When Co8Fe4AlSi3 (space group No. 221) (biaxially strained by -3% in the (001) plane) is calculated with r2SCAN, the DOS within ~0.4 eV of E_F is 0.321 states/eV per atom, the spin polarization around the Fermi energy is -6.41 % and the maximum atom-resolved spin moment is 3.038 Bohr magnetons.
We ran PBEsol on SrCa4Mg (space group P4/mmm) and found that its lowest zone-center optical phonon frequency (negative if imaginary) is 59.47 1/cm.
When AgSc2AsSe2 (space group No. 119) is calculated with PET-OMat-S (machine-learned potential), the elastic stiffness constant C44 is 7.86 GPa, the ν (Hill average) is 0.438, the longitudinal wave speed c_L in a polycrystal is 3.671 km/s, the polycrystalline shear wave velocity is 1.217 km/s and the θ_D^el is 135.3 K.
When AlScPt2Ga2 (space group No. 164) is calculated with HSE06, the calculated VBM–CBM gap is 0.0 eV.
When TaNbS4 (space group No. 10) is calculated with r2SCAN+rVV10, the n at 193 nm is 2.430 and the k at 193 nm is 2.056.
We ran HSE06 on FeNi6Cu (space group P4/mmm) (remark: doubtful) and found that its average volume per atom is 11 Å^3/atom.
When rock-salt CdTe (space group No. 225) is calculated with r2SCAN, the lattice parameter a is 6.084 angstrom, the crystal density is 7.078 g/cm³, the mean nearest-neighbour distance is 3.042 angstrom, the smallest first-neighbour distance of tellurium is 3.042 angstrom and the longest center-to-vertex distance in the Te coordination polyhedron is 3.042 angstrom. When CdTe (cubic, F-43m) is measured, the density is 5.87 g/cm³ (300 K).
When Ru2Pt7 (space group No. 162) is calculated with rMS-RPBEl, the heat of formation is 0.0 eV atom⁻¹.
We ran r2SCAN on Nb3Cu (space group No. 129) and found that its DOS within ~0.2 eV of E_F is 0.849 states/eV per atom.
We ran PET-OMat-S (machine-learned potential) on SrLaFeSnO6 (space group No. 7) (remark: not the ground state) and found that its lowest zone-center optical phonon frequency (negative if imaginary) is 85.00 1/cm.
When PtB (space group I4/mmm) (+1.8% shear strain between [110] and [001]) is calculated with r2SCAN-L, the DOS within ~0.2 eV of E_F is 0.102 states/eV per atom.
When Zn2STe (space group No. 160) is calculated with PBEsol, the calculated VBM–CBM gap is 0.3 eV. Experiment gives ZnS0.5Te0.5 (alloy) a band gap of 2.36 eV.